K2BaBi3O9 [P-3m1, no. 164]; r²SCAN; mean atomic volume: 15.3 Å³/atom